Computed values

At the DD-PBE0 on HSE06 geometries level, a defect pair of carbon incorporated on the silicon sublattice and germanium incorporated on the silicon sublattice (CSi–GeSi) in β-silicon nitride (charge -1, spin 1/2, about C1 symmetry, nucleus: Si with 4 N at 1.73 to 1.77 Å, 2.99 Å from the atom with the most spin) shows a Voronoi atomic spin population ρ of 0.022 electrons.
According to DD-RSH-CAM, barium incorporated on the yttrium sublattice (BaY) in rhombohedral yttrium oxyfluoride (space group R-3m) has a nearest-neighbor Ba-O distance (charge state +3) of 2.48 Å, a distance of the Ba atom from the lattice site, charge +3 of 0.03 Å, a nearest-neighbor Ba-O distance (charge state +2) of 2.46 Å, a distance of the Ba atom from the lattice site, charge +2 of 0.17 Å, a nearest-neighbor Ba-O distance (charge state +1) of 2.49 Å and a distance of the Ba atom from the lattice site, charge +1 of 0.10 Å.
According to ωB97M-V/SMD//B3LYP-D4, the aqueous In(OH)2(H2O)-PH2 + H2SO4 reaction (In–P cleavage, InP cluster model) (1 M pre-complexed etchant, +3 explicit H2O, new metal-ligand bond forms first) (remark: this method missed its lab check; the metal has fewer neighbors than in many solids, so may react far more easily than its film; the metal may hold too few waters; ωB97M-V's barriers on metals are below measured ones) has an effective activation Gibbs energy at 25 °C (maximum rise above the lowest preceding minimum, reactants and off-path minima included) of 87.7 kJ/mol and a log10 k (Eyring, per bond, k in s⁻¹, 25 °C, 1 M preassociated etchant) of -2.6.
According to transition-state theory on RPBE with r2SCAN+rVV10's prefactor, a single Ni adatom on Rh(100) (remark: the same calculation in r2SCAN+rVV10 missed its lab check on barriers; the prefactor is assumed, and may be tenfold off) has a single-path rate of place exchange between adatom and surface atom at 25 °C of 3.9e-08 s⁻¹, a single-path rate of place exchange between adatom and surface atom at 100 °C of 0.00040 s⁻¹, a single-path rate of place exchange between adatom and surface atom at 250 °C of 15 s⁻¹ and a single-path rate of place exchange between adatom and surface atom at 400 °C of 5400 s⁻¹.
According to r²SCAN, an In atom (with a share of the trapped electrons; neighbours O at 2.21, 2.23, 2.26, 2.26 and 2.53 Å; nearest metal In at 3.12 Å; 1.76 Å from the defect) at an O vacancy (charge 0; the missing O was bonded to 4 In; nearest metals In at 1.8 Å, In at 1.9 Å, In at 2.2 Å, In at 2.9 Å and In at 3.5 Å) in amorphous In2O3 (remark: not checked against measurements; a learned potential made the glass; it may ionize in a larger cell; with the core hole its sign may differ) has an In 1s binding energy shift without final-state effects, relative to the In average in the defect-free film of 0.62 eV and an initial-state contribution to the In 1s binding energy shift, referenced to the same atom with no defect present of 0.33 eV.
At the HSE06 + transition-state theory with a kT/h prefactor level, a Si dangling bond (backed by three O) near the interface of SiO2 on the polar faces of 4H-SiC (4.6 Å into the amorphous SiO2 from interface 1, the Si face, (0001), of 4H-SiC against SiO2, total charge 0, reaction: Si-H + H2S → Si-SH + H2) (remark: one path at one site in one model; an end point may not be fully relaxed; not checked against measurements) shows a log₁₀ of the forward reaction rate (s⁻¹) including zero-point energy at 125 °C of -11.1 and a log₁₀ of the forward reaction rate (s⁻¹) including zero-point energy at 400 °C of -1.1.
According to non-spin-polarized r2SCAN+rVV10//rev-vdW-DF2, the reaction AlCl* + H* → Al* + HCl* on θ-CuAl2(101) (remark: the same calculation in rev-vdW-DF2 missed its lab check; these minima needn't be the lowest) has an E_TS − E_min, with min the local minimum just before the transition state of 1.463 eV and a reverse barrier from the local minimum just after the transition state of 0.241 eV.
According to LAK ΔSCF on r2SCAN geometries, a metal with a share of the trapped electrons at an O vacancy holding one H (charge -1; with two electrons trapped on metals) in amorphous form of InGaZnO4 (remark: not checked against measurements; a learned potential made the glass; some sites may ionize in a larger cell; some sites aren't minima in HSE06; some sites include a lasting rearrangement of the glass; most sites are probably less stable than at charge +1) has a 1σ scatter in ΔE_B(Ga 2p) over 36 sites where the atom is Ga of 0.28 eV.
According to HSE06-D3(BJ)//r2SCAN+rVV10, the ligand transfer O* + Hacnac → O-H* + acnac* (acnac = 4-iminopent-2-en-2-olate), which hands acnac to a top Sn atom (originally bonded to 5 O) on uncovered (110) surface of SnO2 in the rutile structure (1.29 nm² slab cell) (remark: not checked against measurements; sensitive to the slab's thickness) has an activation energy from the adsorbed state of 0.26 eV, a transition-state energy relative to the separated reactants of -2.42 eV and an E_b,rev of 0.59 eV.
At the r2SCAN on r2SCAN+rVV10 geometries level, a C atom (in CH3; bonded to 3 H, and to 3 W of the surface) of the adsorbed product of the step AlMe2(OiPr) → AlMe(OiPr)* + Me* on bare W(110) (coverage 0.88 per nm²) (remark: the product may have lower forms) shows a ground-state q_Bader(C) of -0.65 e, a Bader charge on C in the core-hole state, including the charge of the hole of -1.31 e and a number of electrons gained by the adsorbate on core-hole formation from Bader analysis, which overestimates the charge transfer of 0.63.
At the HSE06 on r2SCAN geometries level, an O atom (bonded to 3 In; 2.96 Å from the defect) at an O vacancy holding two H (charge +2; as one H on metal and a hydroxyl; the missing O was bonded to 1 In, 1 Ga and 1 Zn; nearest metals Zn at 1.9 Å, Ga at 2.1 Å, In at 2.9 Å, Ga at 3.3 Å and Ga at 3.3 Å) in amorphous In-Ga-Zn-O (In:Ga:Zn = 1:2:1) (remark: such values missed their lab check; a learned potential made the glass) shows a NQCC C_Q for ¹⁷O of 5.26 MHz.
According to HSE, a defect pair of silicon incorporated on the zirconium sublattice and titanium incorporated on the zirconium sublattice (SiZr–TiZr) in monoclinic zirconium dioxide (charge +1, spin 1/2, about C1 symmetry, nucleus: Zr with 7 O at 2.02 to 2.46 Å, 2.12 Å from the atom with the most spin) (remark: a lower, rearranged state exists) has a quadrupole interaction constant eQV_zz/h for zirconium-91 of 37.6 MHz, a η of 0.85, a Voronoi atomic spin population ρ of -0.015 electrons, a N_s↑ − N_s↓ in the atom's PAW sphere of -0.002 electrons, an atomic p spin population ρ_p (PAW sphere) of -0.001 electrons and an atomic d spin population ρ_d (PAW sphere) of -0.010 electrons.
At the rev-vdW-DF2 level, the band of the C-H stretch of CH3 bonded to N (the 2nd highest in wavenumber of 7 such; 2 modes per cell) at the reacting site after the step Ta(NMe2)5 → Ta(NMe2)4* + NMe2* on clean Ru(0001) surface (1.0 nm² per periodic cell) (remark: not checked against measurements; the product may have lower forms) shows a surface-normal component of the infrared intensity per cell of 4.7 km/mol.
According to HSE, missing O atom near the interface of amorphous HfO2 with amorphous Al2O3 (distance to interface 1 = 0.1 Å, in a-Al2O3, nearest neighbors 1 × Al, 2 × Hf) (remark: one site in one model; a metastable level; the glass itself may hold the carrier; this method missed its lab check) has a thermodynamic charge-state transition energy (0/-1) measured from the valence band top of amorphous HfO2 of 4.88 eV, a depth of the (0/-1) defect level below the conduction band edge of amorphous HfO2 of 0.67 eV, a thermodynamic charge-state transition energy (0/-1) measured from the valence band top of amorphous Al2O3 of 5.03 eV and a depth of the (0/-1) defect level below the conduction band edge of amorphous Al2O3 of 0.40 eV.
At the transition-state theory on RPBE level, a single Os adatom on Al(111) (remark: the same calculation in r2SCAN+rVV10 missed its lab check on barriers; it's partly embedded in the top layer; the prefactor is assumed, and may be tenfold off) shows a site-to-site jump frequency per path along the easiest direction at 25 °C of 14000 s⁻¹, a site-to-site jump frequency per path along the easiest direction at 100 °C of 950000 s⁻¹, a site-to-site jump frequency per path along the easiest direction at 250 °C of 1.3e+08 s⁻¹ and a site-to-site jump frequency per path along the easiest direction at 400 °C of 2.1e+09 s⁻¹.
According to r²SCAN, a Ga atom (bonded to 5 O; to 4 O without the defect; 2.59 Å from the defect) at interstitial H (charge -1; as a hydroxyl; nearest metals Ga at 2.4 Å, Ga at 2.6 Å, Zn at 2.6 Å, Ga at 2.7 Å and Zn at 2.9 Å) in amorphous Ga-Zn oxide (Ga:Zn = 5:1) (remark: not checked against measurements; a learned potential made the glass; metals trap two of the electrons; includes a lasting rearrangement of the glass; without the cell's charged background, about 0.2 eV higher per unit of positive charge; with the core hole its sign may differ) has a Ga 1s binding energy shift without final-state effects, relative to the Ga average in the defect-free film of 0.55 eV and an initial-state contribution to the Ga 1s binding energy shift, referenced to the same atom with no defect present of 0.34 eV.
According to r2SCAN+rVV10 on rescaled rev-vdW-DF2 geometries, substitutional Sn at the Ru site 2.1 Å below the Al/Ru-terminated RuAl(110) surface (remark: the same calculation in rev-vdW-DF2 missed its lab check on pure metals; the slab may have a lower magnetic state) has a ΔE_sub for host + α-Sn(s) → Sn-substituted host + Ru(s) of 0.84 eV and an energy of segregation from the corresponding site 4.2 Å deep to this site (negative if favorable) of -0.44 eV.
At the r2SCAN+rVV10 level, a 2-atom Fe cluster on bare NiSi(010), in the setting Pnma, whose b is the shortest axis (lowest energy found, reactions with the surface allowed) (remark: this method missed its lab check; may include a change of the surface itself; it reacts with the surface, and a lower structure may well be missing; the thin slab distorts; the surface is metastable, as it has a lower form) shows an average adatom–adatom binding energy per atom of the cluster, isolated-adatom reference (positive = attractive) of 0.03 eV, an energy per atom relative to the bulk metal of 0.13 eV and a mean adsorption energy per atom relative to free atoms (positive = exothermic) of 4.76 eV.
According to HSE, interstitial hydrogen close to the interface between pseudomorphic In0.5Ga0.5As and InP(001) (depth 8.9 Å in In0.5Ga0.5As from interface 1, As-bonded (1) at charge +1, Ga-bonded (1) at charge -1) (remark: one site in one model; this method missed its lab check) has an isotropic As-75 hyperfine coupling constant of the atom with the largest spin density, charge state 0 of 404.7 MHz.
At the PW6B95-D3(BJ)//ωB97X-D3(BJ) level, WCl5 + CH3CH2OH → W(CH3CH2O)Cl4 + HCl (gas-phase protonolysis) (remark: the same calculation in ωB97M-V missed its lab check on activation energies; strong spin-orbit coupling is left out) shows an activation enthalpy ΔH‡ at 298 K for the doublet pathway from isolated reactants of -12.1 kJ/mol.
At the optB88-vdW on rev-vdW-DF2 geometries level, an ordered monolayer of the thiol C12H26S (R-SH → RS* + ½ H2, R = dodecyl) on bare Ti(0001) (4.49 molecules per nm², 1 per cell) (remark: this kind of calculation missed its lab check; r2SCAN+rVV10's magnetism here may be an artefact; such changes were mostly too negative; noisy by about 0.05 eV; without spin, though the layer may be magnetic) shows a work-function modification Δϕ due to the coating of -1.91 eV.
According to PBEsol ΔSCF on HSE06 geometries, an added F atom (bonded to 1 Zr at 2.05 Å and 1 Hf at 2.14 Å with an angle of 132°; 0.4 Å into the orthorhombic Hf0.5Zr0.5O2 from the interface) at an O vacancy with added 2 F (charge 0; at the interface) in a stack of orthorhombic Hf0.5Zr0.5O2(100)/amorphous SiO2 stack (remark: atoms' shifts narrowly missed their lab check; one small model of the interface; the alloy is an ordered stand-in) has a core-level F 1s binding energy (from the valence band maximum of orthorhombic Hf0.5Zr0.5O2, calibrated to one measured line) of 683.13 eV.
At the PBEsol on HSE06 geometries level, Ca on Al's site next to Zn on Al's site in wurtzite AlN (space group P63mc) (charge +1, spin 3/2, about Cs symmetry, nucleus: Al with 4 N at 1.86 to 1.90 Å, 1.9 Å from the atom with the most spin, mean of 2 alike, the lower in isotropic coupling's size of 2 such) (remark: a state with opposed spins is lower; the ground state is unsure; the isotropic part lacks core polarization) shows an isotropic hyperfine parameter a for ²⁷Al of -5.97 MHz and a b(²⁷Al) = (A_∥ − A_iso)/2 of 0.19 MHz.
According to HSE06-D3(BJ)//r2SCAN+rVV10 with a ωB97M-V cluster correction, the reaction O-Zr(MeCp)2(OMe)* + NH3 → O-Zr(MeCp)2(NH2)* + MeOH (co-reactant's ligand exchange; following O-H* + Zr(MeCp)2Me(OMe) → O-Zr(MeCp)2(OMe)* + CH4; the grafted Zr is bonded to one O of the surface) on (101) surface of α-cristobalite SiO2 with 4.9 Q³ silanols per nm² (A_cell = 1.63 nm²) (remark: r2SCAN+rVV10 missed its lab check on barriers) has an activation energy from the adsorbed state of 0.50 eV, a transition-state energy relative to the separated reactants of 0.08 eV, a reverse activation energy from an intermediate of 0.31 eV and a largest energy rise from any state to any later state along the reaction coordinate, including product desorption of 1.21 eV.